DFT results

| Crystal | System | Functional | Remark | Defect segregation energy E_seg, referenced to the same defect in bulk silicon (negative if bound) [eV] |
|---|---|---|---|---|
| diffusion of the B interstitial or interstitialcy along the Σ5 (310)[001] symmetric tilt grain boundary in diamond-cubic Si | q = 0 | DD-PBE0 | not checked against measurements; a filled level lies in the conduction band, so the defect's own charge may not be the cell's; its electronic state is unsure | -0.96 |